Q: What does PBEsol+D3(BJ) give for ordered Sn1.5Si1.5Pb [P3m1, trigonal] (+1% biaxial strain in the (10-10) plane) (remark: doubtful: the k-mesh, or the interpolation on it, may be too coarse)?
A: The mean in-plane stress (negative in compression) is 0.841 GPa.

Task: estimate the r2SCAN result for KSr2O6I [R-3] (+0.75% biaxial strain in the (11-20) plane).
Answer: low-frequency dielectric constant 10.1

Task: estimate the HSE06 result for Ti2NbIr [P42/mmc].
Answer: calculated band gap 0.00 eV

Q: What does r2SCAN give for TaAsO5 [P4/nmm] (-3.6% uniaxial strain along [110], other dimensions held)?
A: The lowest optical-branch frequency at the BZ center (negative for an imaginary mode) is -125.0 cm^-1, the orientationally averaged electronic relative permittivity ε_r,∞ is 3.955 and the isotropically averaged refractive index n(λ → ∞) is 1.989.

Task: estimate the PBEsol result for AlZr2N3 [Immm, orthorhombic].
Answer: lowest optical-branch frequency at the BZ center (negative for an imaginary mode) 150.1 cm^-1

Task: estimate the HSE06 result for Si2CGe [Pmn21, orthorhombic].
Answer: near-Fermi-level density of states (DOS, window half-width ≈ 0.2 eV) 0.131 states/eV per atom

Q: What does SevenNet-l3i5 (machine-learned potential) give for Al2InLuO6 [P-3m1, trigonal]?
A: The modulus of rigidity (Hill average) is 87.42 GPa, the isotropic Young's modulus in the Voigt–Reuss–Hill (VRH) scheme is 225.3 GPa, the elastic tensor component C11 is 269.7 GPa, the elastic tensor component C12 is 129.3 GPa, the elastic tensor component C13 is 130.6 GPa and the elastic tensor component C33 is 280.7 GPa.

Task: estimate the r2SCAN result for Ba3SrMg2S6 [Cm].
Answer: heat of formation -2.09 eV atom⁻¹

Q: What does r2SCAN give for ZrHf3Ge4Sb4 [I4mm, tetragonal] (at 3 GPa)?
A: The ΔV/V is -2.629 %.

Q: What does PBEsol give for TaWZr2C4 [P2/m]?
A: The lowest optical-branch frequency at the BZ center (negative for an imaginary mode) is 101.3 cm^-1, the electron-phonon coupling parameter is 0.653 and the electron mean free path at 300 K is 4.510 nm.

Q: What does HSE06 give for CdTi2C MAX phase?
A: The heat of formation is -0.66 eV atom⁻¹.

Q: What does optB86b-vdW give for Mo2TiCN2 [P3m1, trigonal]?
A: The magnetic moment per atom is 0.05 μB/atom.

Task: estimate the SCAN result for PtBaTe [P63/mmc, hexagonal] (remark: doubtful: it includes the strain energy of another functional's geometry).
Answer: heat of formation -1.33 eV atom⁻¹

Q: What does PBEsol give for ScCsS2 [P63/mmc, hexagonal]?
A: The mean atomic volume is 24.9 Å³ per atom.

Q: What does PBE0+SOC give for In4RbI5 [I4/m, tetragonal]?
A: The calculated direct band gap is 2.993 eV, the modulus of rigidity (Hill average) is 5.20 GPa, the isotropic Young's modulus in the Voigt–Reuss–Hill (VRH) scheme is 13.76 GPa, the elastic tensor component C11 is 26.96 GPa, the elastic tensor component C12 is 7.91 GPa and the elastic tensor component C13 is 4.08 GPa.

Q: What does vdW-DF3-opt1 give for ordered Ga0.5Al0.5Bi [I-42d, tetragonal]?
A: The mean atomic volume is 32.1 Å³ per atom.